First-principles data

Ni2Ir2Pt in I4/mmm by DFT (r2SCAN) → magnetic moment 0.00 Bohr magnetons per atom